Q: What does HSE12s give for VNi2Se6 [C2/m, No. 12]?
A: The calculated energy band gap is 0.0 eV.

Task: estimate the DFT-PBEsol result for FeCo4Pd [P3m1, No. 156].
Answer: cell volume per atom 11 Å3/atom

Task: estimate the DFT-PBEsol result for TiAg3 [P4/nmm, No. 129].
Answer: formation energy per atom 0.0 eV atom⁻¹

Q: What does optB86b-vdW give for Ba2MnO3 [P-3m1, No. 164]?
A: The net spin moment is 0.8 Bohr magnetons per atom.